With band alignment in G0W0 (on r2SCAN's bands), we obtain for the (110) surface of Rb2CdSiSe4 [I-42m] (remark: about 1.7 eV more on a face of like energy) a lesser of the water reduction and oxidation margins at pH 7 from G_0W_0 band edges of the most stable face of -0.62 eV. With HSE, we obtain for the cesium magnesium aluminum fluoride CsMgAlF₆ [Imma, orthorhombic] a computed electronic band gap of 9.4 eV. With r²SCAN, we obtain for a (100)-oriented surface of Cu2Sb-type AlMnGe [P4/nmm, tetragonal] a work function Φ of 4.6 eV. With r²SCAN, we obtain for the copper germanide Cu₈Ge [I4/mmm, tetragonal] an elongation of the Wulff polyhedron of 1.04, a flatness of the equilibrium crystal shape of 1, a dominant facet family's share of the equilibrium crystal shape (ECS) area of 54 %, a weighted surface energy of the Wulff shape of 1.44 J/m2, an energy of formation of a 5 nm nanocrystal of 0.145 eV/atom and an equilibrium crystal shape (ECS) sphericity Ψ of 0.95. Calculations on a neutral N vacancy (VN) in barium molybdenum nitride Ba₃MoN₃ [P6₃/m, hexagonal] with r²SCAN yield a vacancy-induced change in total magnetic moment of 1.04 Bohr magnetons. With HSE, we obtain for Nb₄In₃Bi₈SbO₂₈ [P2/m, monoclinic] (spin polarization neglected) a mean atomic volume of 14 Å³ per atom. Calculations on the rubidium magnesium chloride Rb₂MgCl₄ [I4/mmm, tetragonal] with r²SCAN yield a volumetric mass density of 2.77 g/cm^3, an E_compound − E_competing phases of -5 meV/atom and a cohesive energy E_c of 3.45 eV/atom. With r2SCAN+rVV10, we obtain for the lithium dysprosium sulfide LiDy₄S₅ [I4/m, tetragonal] (remark: 96% if the elements aren't told apart) a dominant facet family's share of the equilibrium crystal shape (ECS) area of 63 %.